Computed values

When an S atom (in C2H5S; bonded to C, and to C of the surface) of reacted EtSH (split into C2H5S (on C) and H (on C)) on diamond(100)-2×1, clean, symmetric-dimer model (0.99 nm⁻² coverage) is calculated with r2SCAN+rVV10 (remark: other products may be lower), the interatomic distance between bonded S and C atoms is 1.81 angstrom, the d(S–C_surf) is 1.82 angstrom and the z coordinate relative to the highest non-hydrogen atom of the slab without adsorbate is 1.7 angstrom.